We ran DD-RSH-CAM on a Cu-on-Be substitution in wurtzite BeO (P6₃mc) (remark: less sure for a partly filled d or f shell; the carriers may be the host's own; a charge may not be stable; the host's gap may be too wide; this method missed its lab check) and found that its charge-state transition level (2+/1+) referenced to the VBM is 0.78 eV and its charge-state transition level (2+/1+) under the CBM is 10.90 eV.
We ran r2SCAN+rVV10 on adsorbed Ni atom (Ni_ad) on free-standing monolayer 1T-SnS₂ (remark: such values missed their lab check) and found that its charge-state transition level (2+/1+) referenced to the VBM is -0.48 eV, its charge-state transition level (2+/1+) under the CBM is 2.43 eV, its charge-state transition energy E(+2/+1) on the absolute vacuum scale is -7.59 eV, its charge-state transition level (1+/0) referenced to the VBM is 0.88 eV, its charge-state transition level (1+/0) under the CBM is 1.08 eV and its charge-state transition energy E(+1/0) on the absolute vacuum scale is -6.24 eV.
We ran r²SCAN on Cl on C's site in 4H-SiC (P63mc) (on the hexagonal site of C, net spin 1 μB at charge +2 and 0 μB at charge +1) (remark: the spin is unsure; this method missed its lab check) and found that its charge-state transition level (2+/1+) referenced to the VBM is 1.78 eV and its charge-state transition level (2+/1+) under the CBM is 0.83 eV.
When interstitial Co in monoclinic HfO2 (P21/c) (net spin 1 μB at charge -2 and 0 μB at charge -3) is calculated with HSE (remark: one charge is never the lowest (negative U); may be a broken-symmetry spin state), the charge-state transition level (2-/3-) referenced to the VBM is 5.44 eV and the charge-state transition level (2-/3-) under the CBM is 0.28 eV.
When the Ag adatom defect in free-standing monolayer h-BN is calculated with dielectric-dependent range-separated hybrid r2SCAN (remark: the electrons may not be bound; such values missed their lab check), the charge-state transition level (0/1-) referenced to the VBM is 6.11 eV and the charge-state transition energy E(0/-1) on the absolute vacuum scale is -1.74 eV.
When free-standing 1T-HfS₂ monolayer with Ta at the Hf site is calculated with r2SCAN+rVV10 + SOC (remark: such values missed their lab check), the charge-state transition level (1+/0) referenced to the VBM is 1.09 eV, the charge-state transition level (1+/0) under the CBM is 0.48 eV, the charge-state transition energy E(+1/0) on the absolute vacuum scale is -5.55 eV, the charge-state transition level (0/1-) referenced to the VBM is 1.58 eV, the charge-state transition level (0/1-) under the CBM is -0.01 eV and the charge-state transition energy E(0/-1) on the absolute vacuum scale is -5.06 eV.
When a C-on-F substitution in tetragonal MgF₂ is calculated with HSE (remark: the host's gap may be too narrow), the charge-state transition level (3+/2+) referenced to the VBM is 3.34 eV, the charge-state transition level (3+/2+) under the CBM is 6.13 eV, the charge-state transition level (0/1-) referenced to the VBM is 7.13 eV and the charge-state transition level (0/1-) under the CBM is 2.34 eV.
We ran r²SCAN on S on O's site next to a vacancy of O in alpha-quartz SiO2 (P3221) (net spin 1 μB at charge -1 and 0 μB at charge -2, in a metastable form at charge -1) (remark: the same atoms are lower as another defect; it has rearranged away from the named sites; this method missed its lab check) and found that its charge-state transition level (1-/2-) referenced to the VBM is 6.11 eV and its charge-state transition level (1-/2-) under the CBM is 0.49 eV.
We ran HSE06 + a hydrogenic model with r2SCAN's band mass on an interstitial P atom in wurtzite InN (remark: an unsure finite-size correction; a lower state may be missing; this method missed its lab check) and found that its charge-state transition level (1+/0) referenced to the VBM is 0.68 eV and its charge-state transition level (1+/0) under the CBM is 0.00 eV.
We ran HSE on interstitial O in amorphous Ga2O3 (at a site where it rests at charge 0 as a peroxide ion, with O bonded to Ga at 1.95 Å, Ga at 2.01 Å, and O bonded to Ga at 2.02 Å, Ga at 2.13 Å) (remark: a learned potential made the glass; not checked against measurements, and a related check on crystals missed; one site in one model) and found that its charge-state transition level (0/2-) referenced to the VBM is 1.96 eV.
When a S-on-F substitution in α-AlF₃ (R-3c) is calculated with r2SCAN with HSE06 band edges (remark: an unsure finite-size correction; the carriers may be the host's own; a charge may not be stable; the host's gap may be too narrow; this method missed its lab check), the charge-state transition level (5+/4+) referenced to the VBM is 0.78 eV and the charge-state transition level (5+/4+) under the CBM is 9.73 eV.
We ran DD-r2SCAN on a B-vacancy complex in diamond cubic Si (most stable geometry for each charge state) (remark: the spin is unsure) and found that its charge-state transition level (0/1-) referenced to the VBM is 0.69 eV, its ∂(ε(0/-1) − E_VBM)/∂P is 6 meV/GPa and its pressure coefficient of the (0/-1) transition level relative to the conduction band, as depth below the CBM is -23 meV/GPa.
When a W-on-Zr substitution in ordered Hf₀.₅Zr₀.₅O₂ (P-1) (ordered phase of the alloy) is calculated with r2SCAN with HSE06 band edges (remark: spin-orbit coupling matters here, and is left out; less sure for a partly filled d or f shell; the host's gap may be too narrow), the charge-state transition level (2+/1+) referenced to the VBM is 2.85 eV, the charge-state transition level (2+/1+) under the CBM is 2.53 eV, the charge-state transition level (1+/0) referenced to the VBM is 3.40 eV, the charge-state transition level (1+/0) under the CBM is 1.98 eV, the charge-state transition level (0/1-) referenced to the VBM is 5.00 eV and the charge-state transition level (0/1-) under the CBM is 0.38 eV.
We ran HSE on substrate-free 1L-InSe with one adsorbed F atom (remark: the same atoms are lower as another defect; such values missed their lab check) and found that its charge-state transition level (1+/0) referenced to the VBM is 1.31 eV, its charge-state transition level (1+/0) under the CBM is 0.96 eV, its charge-state transition energy E(+1/0) on the absolute vacuum scale is -5.12 eV, its charge-state transition level (0/1-) referenced to the VBM is 1.42 eV, its charge-state transition level (0/1-) under the CBM is 0.85 eV and its charge-state transition energy E(0/-1) on the absolute vacuum scale is -5.02 eV.
When adjacent Se vacancies in the same plane of free-standing monolayer 1T-ZrSe₂ is calculated with r2SCAN+rVV10 + SOC (remark: a shallow level, mostly set by the cell's size; depends on the cell's size; such values missed their lab check), the charge-state transition level (1+/0) referenced to the VBM is 0.53 eV, the charge-state transition level (1+/0) under the CBM is 0.16 eV and the charge-state transition energy E(+1/0) on the absolute vacuum scale is -5.30 eV.
When N on Te's site in free-standing monolayer GaTe is calculated with r2SCAN+rVV10 (remark: such values missed their lab check), the charge-state transition level (1+/0) referenced to the VBM is -0.17 eV, the charge-state transition level (1+/0) under the CBM is 2.02 eV, the charge-state transition energy E(+1/0) on the absolute vacuum scale is -5.71 eV, the charge-state transition level (0/1-) referenced to the VBM is 0.74 eV, the charge-state transition level (0/1-) under the CBM is 1.11 eV and the charge-state transition energy E(0/-1) on the absolute vacuum scale is -4.80 eV.
When F at a substitutional site in cubic diamond (C) (total magnetization (μB): 2 for q = -1, 1 for q = -2) is calculated with HSE, the charge-state transition level (1-/2-) referenced to the VBM is 5.15 eV and the charge-state transition level (1-/2-) under the CBM is 0.14 eV.
We ran DD-RSH-CAM on an As-on-Nb substitution in ferroelectric LiNbO₃ (R3c) (remark: the carriers may be the host's own; a charge may not be stable) and found that its charge-state transition level (4+/2+) referenced to the VBM is 2.21 eV, its charge-state transition level (4+/2+) under the CBM is 4.08 eV, its charge-state transition level (2+/0) referenced to the VBM is 2.31 eV and its charge-state transition level (2+/0) under the CBM is 3.98 eV.
When an isolated Ru atom dissolved in sp²-bonded a-BN (energetically preferred site of each cell, arithmetic mean over cells) is calculated with DD-PBE0 on r2SCAN geometries (remark: not checked against measurements; the glass is a bond-switching model), the charge-state transition level (0/1-) referenced to the VBM is 2.91 eV.
We ran r2SCAN with HSE06 band edges on a Zr-on-Zn substitution in cubic ZnSe (remark: less sure for a partly filled d or f shell; the host's gap may be too narrow) and found that its charge-state transition level (2+/1+) referenced to the VBM is 1.35 eV, its charge-state transition level (2+/1+) under the CBM is 1.07 eV, its charge-state transition level (1+/0) referenced to the VBM is 2.16 eV and its charge-state transition level (1+/0) under the CBM is 0.26 eV.
We ran r²SCAN on an As-on-Si substitution in beta-Si₃N₄ (most stable geometry for each charge state) (remark: not checked against measurements) and found that its charge-state transition level (1+/1-) referenced to the VBM is 2.41 eV, its ∂(ε(+1/-1) − E_VBM)/∂P is 8 meV/GPa and its pressure coefficient of the (+1/-1) transition level relative to the conduction band, as depth below the CBM is 6 meV/GPa.
When interstitial Mn in 2H-WS2 (P63/mmc) is calculated with DD-RSH-CAM (remark: a lower state may be missing; less sure for a partly filled d or f shell; this method missed its lab check), the charge-state transition level (2+/1+) referenced to the VBM is 1.04 eV and the charge-state transition level (2+/1+) under the CBM is 0.58 eV.
We ran dielectric-dependent range-separated hybrid r2SCAN on Zn-for-Sn substitution in suspended single-layer SnS with puckered (phosphorene-like) structure (remark: the defect holds the carrier little better than the perfect sheet does; such values missed their lab check) and found that its charge-state transition level (0/2-) referenced to the VBM is 2.63 eV, its charge-state transition level (0/2-) under the CBM is 0.45 eV and its charge-state transition energy E(0/-2) on the absolute vacuum scale is -3.04 eV.
We ran DD-RSH-CAM on Mo on Ti's site in tetragonal BaTiO3 (P4mm) (remark: the perfect host is probably unstable at 0 K; less sure for a partly filled d or f shell) and found that its charge-state transition level (2+/1+) referenced to the VBM is 2.72 eV, its charge-state transition level (2+/1+) under the CBM is 1.64 eV, its charge-state transition level (1+/1-) referenced to the VBM is 3.01 eV, its charge-state transition level (1+/1-) under the CBM is 1.35 eV, its charge-state transition level (1-/3-) referenced to the VBM is 3.16 eV and its charge-state transition level (1-/3-) under the CBM is 1.19 eV.
When an interstitial Fe atom in wurtzite CdS (P6₃mc) is calculated with DD-RSH-CAM (remark: a lower state may be missing; less sure for a partly filled d or f shell; this method missed its lab check), the charge-state transition level (2+/1+) referenced to the VBM is 2.73 eV and the charge-state transition level (2+/1+) under the CBM is 0.08 eV.
We ran DD-RSH-CAM on an interstitial Ni atom in monoclinic ZrO₂ (remark: a lower state may be missing; less sure for a partly filled d or f shell; this method missed its lab check) and found that its charge-state transition level (2+/1+) referenced to the VBM is 4.03 eV, its charge-state transition level (2+/1+) under the CBM is 2.26 eV, its charge-state transition level (1+/0) referenced to the VBM is 5.73 eV and its charge-state transition level (1+/0) under the CBM is 0.56 eV.
When a Sb-on-In substitution in ordered In₀.₁₂₅Al₀.₈₇₅N (Cm) (ordered phase of the alloy) is calculated with HSE (remark: a charge may not be stable; the host's gap may be too narrow), the charge-state transition level (2+/1+) referenced to the VBM is 3.20 eV, the charge-state transition level (2+/1+) under the CBM is 1.35 eV, the charge-state transition level (1+/0) referenced to the VBM is 3.23 eV, the charge-state transition level (1+/0) under the CBM is 1.32 eV, the charge-state transition level (0/1-) referenced to the VBM is 4.55 eV and the charge-state transition level (0/1-) under the CBM is 0.00 eV.
We ran DD-RSH-CAM on Er on Ti's site in anatase TiO2 (I41/amd) (remark: this method missed its lab check; 4f levels left out) and found that its charge-state transition level (0/1-) referenced to the VBM is 1.75 eV and its charge-state transition level (0/1-) under the CBM is 2.91 eV.
We ran HISS on a Be-on-Al substitution adjacent to a missing Al atom in wurtzite AlN (P6₃mc) (total magnetization (μB): 2 for q = +2, 1 for q = +1) (remark: the same atoms are lower as another defect; this method missed its lab check) and found that its charge-state transition level (2+/1+) referenced to the VBM is 1.38 eV and its charge-state transition level (2+/1+) under the CBM is 5.24 eV.
We ran r²SCAN on Sc on Ga's site next to a vacancy of N in wurtzite GaN (P63mc) (net spin 1 μB at charge +2 and 0 μB at charge +1) (remark: one charge would lose its carrier to a band; this method missed its lab check) and found that its charge-state transition level (2+/1+) referenced to the VBM is -0.12 eV and its charge-state transition level (2+/1+) under the CBM is 2.49 eV.
We ran DD-RSH-CAM on an interstitial Mo atom in Pb₂ZrTiO₆ (R3m) (remark: a lower state may be missing; less sure for a partly filled d or f shell; an unsure finite-size correction; this method missed its lab check) and found that its charge-state transition level (6+/4+) referenced to the VBM is 1.58 eV and its charge-state transition level (6+/4+) under the CBM is 2.80 eV.
We ran dielectric-dependent range-separated hybrid r2SCAN on N on W's site in free-standing monolayer WSi2N4 (remark: such values missed their lab check) and found that its charge-state transition level (1+/0) referenced to the VBM is 0.62 eV, its charge-state transition level (1+/0) under the CBM is 2.64 eV, its charge-state transition energy E(+1/0) on the absolute vacuum scale is -5.17 eV, its charge-state transition level (0/1-) referenced to the VBM is 1.61 eV, its charge-state transition level (0/1-) under the CBM is 1.65 eV and its charge-state transition energy E(0/-1) on the absolute vacuum scale is -4.19 eV.